gaseous SiCpMe3, name: (cyclopentadienyl)trimethylsilane by G0W0@ωB97X-D3(BJ)//ωB97X-D3(BJ) => binding energy of occupied level 1, counted from the highest, with levels of like energy grouped 8.3 eV, binding energy of occupied level 2, counted from the highest, with levels of like energy grouped 9.6 eV, binding energy of occupied level 3, counted from the highest, with levels of like energy grouped 10.9 eV, binding energy of occupied level 4, counted from the highest, with levels of like energy grouped 11.9 eV, binding energy of occupied level 5, counted from the highest, with levels of like energy grouped 12.7 eV, binding energy of occupied level 6, counted from the highest, with levels of like energy grouped 13.4 eV
gaseous InCl3, name: indium trichloride by G0W0@ωB97X-D3(BJ)//ωB97X-D3(BJ) => binding energy of occupied level 1, counted from the highest, with levels of like energy grouped 12.1 eV
gaseous SiCl2(OtBu), name: (tert-butoxo)dichlorosilicon by G0W0@ωB97X-D3(BJ)//ωB97X-D3(BJ) (remark: not checked against measurements) => binding energy of occupied level 1, counted from the highest, with levels of like energy grouped 8.7 eV, binding energy of occupied level 2, counted from the highest, with levels of like energy grouped 11.1 eV, binding energy of occupied level 3, counted from the highest, with levels of like energy grouped 11.2 eV, binding energy of occupied level 4, counted from the highest, with levels of like energy grouped 11.5 eV, binding energy of occupied level 5, counted from the highest, with levels of like energy grouped 11.8 eV, binding energy of occupied level 6, counted from the highest, with levels of like energy grouped 11.8 eV
gaseous Mo(PF3)4, name: tetrakis(trifluorophosphine)molybdenum by G0W0@ωB97X-D3(BJ)//ωB97X-D3(BJ) (remark: not checked against measurements) => binding energy of occupied level 1, counted from the highest, with levels of like energy grouped 8.9 eV, binding energy of occupied level 2, counted from the highest, with levels of like energy grouped 12.3 eV, binding energy of occupied level 3, counted from the highest, with levels of like energy grouped 12.8 eV, binding energy of occupied level 4, counted from the highest, with levels of like energy grouped 13.1 eV, binding energy of occupied level 5, counted from the highest, with levels of like energy grouped 14.2 eV, binding energy of occupied level 6, counted from the highest, with levels of like energy grouped 15.6 eV
gaseous AsHMe2, name: dimethylarsine by G0W0@ωB97X-D3(BJ)//ωB97X-D3(BJ) => binding energy of occupied level 1, counted from the highest, with levels of like energy grouped 9.2 eV, binding energy of occupied level 2, counted from the highest, with levels of like energy grouped 11.4 eV, binding energy of occupied level 3, counted from the highest, with levels of like energy grouped 11.8 eV, binding energy of occupied level 4, counted from the highest, with levels of like energy grouped 14.2 eV, binding energy of occupied level 5, counted from the highest, with levels of like energy grouped 14.8 eV, binding energy of occupied level 6, counted from the highest, with levels of like energy grouped 18.5 eV
gaseous NEtMe2, name: ethyldimethylamine by G0W0@ωB97X-D3(BJ)//ωB97X-D3(BJ) => binding energy of occupied level 1, counted from the highest, with levels of like energy grouped 8.6 eV, binding energy of occupied level 2, counted from the highest, with levels of like energy grouped 12.3 eV, binding energy of occupied level 3, counted from the highest, with levels of like energy grouped 12.4 eV, binding energy of occupied level 4, counted from the highest, with levels of like energy grouped 12.9 eV, binding energy of occupied level 5, counted from the highest, with levels of like energy grouped 13.2 eV, binding energy of occupied level 6, counted from the highest, with levels of like energy grouped 13.9 eV
gaseous BCl2(NiPr2), name: dichloro(diisopropylamino)borane by G0W0@ωB97X-D3(BJ)//ωB97X-D3(BJ) => binding energy of occupied level 1, counted from the highest, with levels of like energy grouped 9.5 eV, binding energy of occupied level 2, counted from the highest, with levels of like energy grouped 10.9 eV, binding energy of occupied level 3, counted from the highest, with levels of like energy grouped 11.5 eV, binding energy of occupied level 4, counted from the highest, with levels of like energy grouped 11.6 eV, binding energy of occupied level 5, counted from the highest, with levels of like energy grouped 12.3 eV, binding energy of occupied level 6, counted from the highest, with levels of like energy grouped 12.5 eV
gaseous Al(EtCp)Me, name: (ethylcyclopentadienyl)(methyl)aluminium by G0W0@ωB97X-D3(BJ)//ωB97X-D3(BJ) (remark: not checked against measurements) => binding energy of occupied level 1, counted from the highest, with levels of like energy grouped 6.2 eV, binding energy of occupied level 2, counted from the highest, with levels of like energy grouped 8.6 eV, binding energy of occupied level 3, counted from the highest, with levels of like energy grouped 9.0 eV, binding energy of occupied level 4, counted from the highest, with levels of like energy grouped 9.2 eV, binding energy of occupied level 5, counted from the highest, with levels of like energy grouped 10.4 eV, binding energy of occupied level 6, counted from the highest, with levels of like energy grouped 11.0 eV
gaseous IrF2Cl2, name: dichlorodifluoroiridium by G0W0@ωB97X-D3(BJ)//ωB97X-D3(BJ) (remark: not checked against measurements) => binding energy of occupied level 1, counted from the highest, with levels of like energy grouped 11.5 eV, binding energy of occupied level 2, counted from the highest, with levels of like energy grouped 11.6 eV, binding energy of occupied level 3, counted from the highest, with levels of like energy grouped 12.1 eV, binding energy of occupied level 4, counted from the highest, with levels of like energy grouped 12.2 eV, binding energy of occupied level 5, counted from the highest, with levels of like energy grouped 12.3 eV, binding energy of occupied level 6, counted from the highest, with levels of like energy grouped 12.4 eV
gaseous NbFCl3, name: trichlorofluoroniobium by G0W0@ωB97X-D3(BJ)//ωB97X-D3(BJ) (remark: not checked against measurements) => binding energy of occupied level 1, counted from the highest, with levels of like energy grouped 8.3 eV, binding energy of occupied level 2, counted from the highest, with levels of like energy grouped 12.0 eV, binding energy of occupied level 3, counted from the highest, with levels of like energy grouped 12.4 eV, binding energy of occupied level 4, counted from the highest, with levels of like energy grouped 12.9 eV, binding energy of occupied level 5, counted from the highest, with levels of like energy grouped 13.2 eV, binding energy of occupied level 6, counted from the highest, with levels of like energy grouped 13.3 eV
gaseous IrCp(C2H4)(CO), name: carbonyl(cyclopentadienyl)(ethylene)iridium by G0W0@ωB97X-D3(BJ)//ωB97X-D3(BJ) (remark: not checked against measurements) => binding energy of occupied level 1, counted from the highest, with levels of like energy grouped 7.5 eV, binding energy of occupied level 2, counted from the highest, with levels of like energy grouped 8.1 eV, binding energy of occupied level 3, counted from the highest, with levels of like energy grouped 9.2 eV, binding energy of occupied level 4, counted from the highest, with levels of like energy grouped 9.7 eV, binding energy of occupied level 5, counted from the highest, with levels of like energy grouped 10.7 eV, binding energy of occupied level 6, counted from the highest, with levels of like energy grouped 11.0 eV
gaseous Ge(NMe2)2, name: bis(dimethylamido)germanium by G0W0@ωB97X-D3(BJ)//ωB97X-D3(BJ) => binding energy of occupied level 1, counted from the highest, with levels of like energy grouped 7.9 eV, binding energy of occupied level 2, counted from the highest, with levels of like energy grouped 9.0 eV, binding energy of occupied level 3, counted from the highest, with levels of like energy grouped 9.1 eV, binding energy of occupied level 4, counted from the highest, with levels of like energy grouped 11.6 eV, binding energy of occupied level 5, counted from the highest, with levels of like energy grouped 13.0 eV, binding energy of occupied level 6, counted from the highest, with levels of like energy grouped 13.8 eV
gaseous BH3(SMe2), name: (dimethyl sulfide)trihydridoboron by G0W0@ωB97X-D3(BJ)//ωB97X-D3(BJ) => binding energy of occupied level 1, counted from the highest, with levels of like energy grouped 10.4 eV, binding energy of occupied level 2, counted from the highest, with levels of like energy grouped 11.0 eV, binding energy of occupied level 3, counted from the highest, with levels of like energy grouped 11.0 eV, binding energy of occupied level 4, counted from the highest, with levels of like energy grouped 12.7 eV, binding energy of occupied level 5, counted from the highest, with levels of like energy grouped 13.9 eV, binding energy of occupied level 6, counted from the highest, with levels of like energy grouped 15.2 eV
gaseous SiMeF3, name: trifluoro(methyl)silane by G0W0@ωB97X-D3(BJ)//ωB97X-D3(BJ) => binding energy of occupied level 1, counted from the highest, with levels of like energy grouped 13.4 eV, binding energy of occupied level 2, counted from the highest, with levels of like energy grouped 15.2 eV, binding energy of occupied level 3, counted from the highest, with levels of like energy grouped 15.6 eV, binding energy of occupied level 4, counted from the highest, with levels of like energy grouped 16.2 eV, binding energy of occupied level 5, counted from the highest, with levels of like energy grouped 16.8 eV, binding energy of occupied level 6, counted from the highest, with levels of like energy grouped 17.4 eV
gaseous SeH(OSiMe3), name: hydrido(trimethylsiloxo)selenium by G0W0@ωB97X-D3(BJ)//ωB97X-D3(BJ) => binding energy of occupied level 1, counted from the highest, with levels of like energy grouped 8.9 eV, binding energy of occupied level 2, counted from the highest, with levels of like energy grouped 10.5 eV, binding energy of occupied level 3, counted from the highest, with levels of like energy grouped 10.9 eV, binding energy of occupied level 4, counted from the highest, with levels of like energy grouped 11.8 eV, binding energy of occupied level 5, counted from the highest, with levels of like energy grouped 13.0 eV, binding energy of occupied level 6, counted from the highest, with levels of like energy grouped 13.3 eV
gaseous RhH2F, name: fluorodihydridorhodium by G0W0@ωB97X-D3(BJ)//ωB97X-D3(BJ) (remark: not checked against measurements; a species has a lower, rearranged form) => binding energy of occupied level 1, counted from the highest, with levels of like energy grouped 10.1 eV, binding energy of occupied level 2, counted from the highest, with levels of like energy grouped 10.6 eV, binding energy of occupied level 3, counted from the highest, with levels of like energy grouped 13.0 eV, binding energy of occupied level 4, counted from the highest, with levels of like energy grouped 13.4 eV, binding energy of occupied level 5, counted from the highest, with levels of like energy grouped 13.8 eV, binding energy of occupied level 6, counted from the highest, with levels of like energy grouped 14.5 eV